DFT results

Formula & Symmetry & Theory & Remark & Average volume per atom [Å³ per atom] \\
\hline
NbNi2Al3 & P4/mmm, tetragonal & WC & - & 13.4 \\
Zr3TiCo2Ge2 & Pm, monoclinic & r²SCAN & - & 17.0 \\
Sc2Rh4Pt2B & I4/mmm, tetragonal & PBEsol & - & 14.1 \\
FeBi2SnO6 & P2_1/c, monoclinic & HSE06 & - & 12.9 \\
Ir4YBiO12 & C2/m, monoclinic & PBEsol & doubtful & 12.4 \\
CsCd2BO3Cl2 & R32 & r2SCANh & - & 27.0 \\
Sc2InN3 & Cmcm & r²SCAN & - & 11.8 \\
PtCu2Ag3 & Cm, monoclinic & PBEsol & - & 14.6 \\
W2Re3S6Se4 & Cm & r2SCAN+D3(BJ) & - & 18.9 \\
CuAlTe2 & P3m1 & PET-OMat-S (machine-learned potential) & - & 28.2 \\
BiSbP2Te6 & Cm, monoclinic & r2SCAN+D3(BJ) & - & 30.9 \\
HfTa2Ge2 & P4/mbm, tetragonal & HSE06 & - & 17.1 \\